{"formula": "Gd3 Li4 Pb4", "sg": "Immm", "xc": "r2SCAN", "plasma frequency ω_p [eV]": 2.47, "Fermi-surface rms average of v_F [×10⁵ m/s]": 5.01, "λ × ρ_0 [×10⁻¹⁶ Ω m²]": 42.1, "minimum plasma energy ħω_p [eV]": 1.84, "plasma frequency along the direction where it is highest [eV]": 3.24, "product of resistivity and electron mean free path along the most favourable axis [×10⁻¹⁶ Ω m²]": 24.5}
{"formula": "TaNbNi2B2", "sg": "Amm2", "xc": "r2SCAN", "avg. Im ε_inter for λ from 800 to 2500 nm": 35}
{"formula": "Co2Ni2Ir", "sg": "C2/m", "xc": "r2SCAN", "nearest-neighbour spacing d(Co–Co) [angstrom]": 2.45, "nearest-neighbour spacing d(Ni–Ni) [angstrom]": 2.50, "minimum cobalt–iridium bond distance d_min [angstrom]": 2.52}
{"formula": "NaBrO4·H2O", "sg": "C2/c", "xc": "HSE06", "computed minimum vertical gap between the valence and conduction bands [eV]": 5.68, "computed band gap with SOC [eV]": 5.67}